Computed values

[HSE06] Al4AsN2P (space group P3m1), on the lattice of Ga4N2PAs: electronic DOS in a window of about ±0.2 eV centered on the Fermi energy = 0.032 states/eV per atom
[MACE-MPA-0 (machine-learned potential)] Y6AlGaCN (space group F-43m): B0 = 87 GPa
[r²SCAN] InAlSb2 (space group P-4m2), +1.6% biaxial strain in the (001) plane: lowest Γ-point phonon frequency excluding acoustic modes (imaginary reported as negative) = 40.80 1/cm
[PET-OMAD-S (machine-learned potential)] RuPt2 (space group P-3m1): heat of formation = 0.04 eV per atom